formula & space group & case & method & result \\
\hline
B$_{6}$BeO$_{13}$Zn$_{3}$(11$\bar{2}$0) surface & #160 & - & DFT (PBEsol) & surface energy σ 1.33 J/m2 \\
Be$_{3}$N$_{4}$W & #31 & - & HSE06 hybrid DFT & magnetization M 0.00 μ_B/atom \\
Ga$_{2}$Mg$_{5}$Zn & #140 & - & r2SCAN meta-GGA & V/N 19.3 Å^3/atom \\
Be$_{4}$MgSe$_{4}$Te & #82 & - & r2SCAN+rVV10 & calculated minimum direct band gap 3.25 eV \\
N$_{2}$VW & #57 & - & r2SCAN meta-GGA & crystallographic density D$_{x}$ 11.11 g/cm^3; energy relative to the most stable decomposition products 120 meV/atom; atomisation energy per atom 6.35 eV per atom \\
CsF$_{4}$H$_{2}$KMg$_{2}$ & #47 & - & r2SCAN+rVV10 & magnetization M 0.00 μ_B/atom \\
AlGd$_{3}$Mg$_{2}$O$_{12}$Si$_{2}$ & #142 & temperature: 300 & r2SCAN meta-GGA & r2SCAN BTE 4ph share of heat-carrying phonon scattering at room temperature 3.4 %; Λ$_{50}$ at room temperature (phonon BTE, r2SCAN) 93.3 nm \\
Pa2TlC & R-3m & - & r2SCAN meta-GGA & magnetization M 0.00 μ_B/atom \\
As$_{7}$B$_{7}$GeSi(101) surface & #25 & - & r2SCAN meta-GGA & surface energy σ 1.36 J/m2 \\
AlSSi & #166 & - & HSE06 hybrid DFT & calculated minimum direct band gap 2.16 eV \\
Gd9Ti6TaO28 & P1 & - & r2SCAN, with HSE06's ε∞ & total (electronic + ionic) dielectric constant 86.6 \\
Aurivillius-phase SBT(111) surface & #36 & - & r2SCAN meta-GGA & surface energy σ 0.99 J/m2 \\
Al$_{2}$Ca$_{3}$Sb$_{4}$ & #122 & - & HSE06 hybrid DFT & magnetization M 0.00 μ_B/atom \\
Al4Si4C7 & P-3m1 & - & HSE06 hybrid DFT & calculated band gap E$_{g}$ 1.84 eV \\
Ni2AsSe & P-6m2 & - & r2SCAN meta-GGA & magnetization M 0.00 μ_B/atom \\
BBeGaO$_{4}$ & #146 & - & Slack's formula on r2SCAN's elastic constants & κ$_{lat}$ at room temperature from Slack's equation 5.8 W/m·K \\
mullite-type Al$_{4}$Bi$_{2}$O$_{9}$ & - & temperature: 300 & r2SCAN meta-GGA & max. principal κ$_{L}$ (300 K, BTE, r2SCAN) 10.07 W/m·K; direction-averaged phonon thermal conductivity of the isotopically pure crystal at room temperature from the Boltzmann transport equation with r2SCAN 9.10 W/m·K; r2SCAN BTE 4ph share of heat-carrying phonon scattering at room temperature 5.5 %; Λ$_{50}$ at room temperature (phonon BTE, r2SCAN) 114.0 nm; aa component of the lattice thermal conductivity tensor at room temperature (BTE with r2SCAN force constants) 8.06 W/m·K; b-axis lattice thermal conductivity at room temperature from the Boltzmann transport equation with r2SCAN 9.01 W/m·K \\
CdMg$_{3}$Te$_{4}$ & #215 & - & r2SCAN+rVV10 & shear modulus of elasticity 13 GPa; Young's modulus 36 GPa \\
Tl2Mo4O13 & R3 & - & r2SCAN+U & energy relative to the most stable decomposition products 26 meV/atom \\
Cu$_{2}$O$_{7}$Y$_{4}$ & #12 & - & r2SCAN+U & calculated band gap E$_{g}$ 2.42 eV \\
Ba$_{4}$BiO$_{12}$SbZr$_{2}$ & #146 & - & an independent-particle absorption spectrum (r2SCAN, shifted to HSE06's gap) & calculated optical absorption edge minus bandgap 0.06 eV; optical birefringence at 589 nm 0.020; 589 nm refractive index 2.15 \\
zincite (zinc(II) oxide) & - & - & strained cells' levels (r2SCAN, without spin-orbit coupling) & CBM deformation potential E$_{def}$ 3.9 eV \\
CRe$_{6}$Ru & #187 & - & r2SCAN meta-GGA & V/N 13.4 Å^3/atom \\
AuHg$_{3}$ & #221 & - & r2SCAN meta-GGA & heat of formation 0.14 eV per atom \\
SrPdH4 & C2/c & - & r2SCAN+rVV10 & magnetization M 0.00 μ_B/atom \\
Al(CO3)F & P-6 & - & HSE06 hybrid DFT & calculated band gap E$_{g}$ 8.03 eV \\
BO$_{3}$Rh & #176 & temperature: 300, mass of: Rh, mass: 27.0 & Boltzmann equation in r2SCAN, with Rh's mass set to 27 & off-diagonal share of the phonon thermal conductivity at room temperature from r2SCAN Boltzmann transport with one atomic species assigned a different mass 0.00 %; four-phonon contribution to the total scattering rate of heat-carrying phonons at room temperature with one element's mass modified (BTE, r2SCAN) 8.0 %; mean free path above which phonons carry half of the heat at room temperature (Boltzmann transport equation, r²SCAN, altered mass for one element) 103.7 nm; BTE-calculated LTC along the a axis at room temperature using r2SCAN with one element assigned a different mass 41.74 W/m·K; κ$_{L}$ along b at room temperature (r2SCAN, phonon BTE, modified mass for one element) 41.74 W/m·K; phonon thermal conductivity in the c direction at room temperature from the BTE with r2SCAN force constants and one element assigned a different mass 64.62 W/m·K \\
Ga$_{3}$O$_{7}$V & #160 & - & r2SCAN meta-GGA & shear modulus of elasticity 58 GPa; Young's modulus 155 GPa \\
Pt$_{2}$Te$_{3}$ & #166 & - & r2SCAN+rVV10 & shear modulus of elasticity 37 GPa; Young's modulus 93 GPa \\
Cu$_{2}$HgS$_{4}$Si & #82 & temperature: 600, bands: hse06, doping: 21 & r2SCAN's bands fitted to HSE06's (with spin-orbit coupling) & signed HSE06+SOC energy gap of the underlying bands (negative = overlap) 1.99 eV \\
GaGeRe & #129 & - & r2SCAN+rVV10 & magnetization M 0.00 μ_B/atom \\
B$_{6}$Sc$_{2}$W & #191 & - & r2SCAN's bands fitted to HSE06's (with spin-orbit coupling) & signed HSE06+SOC energy gap of the underlying bands (negative = overlap) -1.13 eV \\